Within DFT (r2SCAN), a substitutional Ni impurity at the Ge site in GeSi3 (P-4m2) (an ordered alloy) is found to have a distance from the Ni atom to its nearest neighbour, Si (charge +1) of 2.25 Å and a displacement of the Ni atom from the lattice site (charge +1) of 0.07 Å.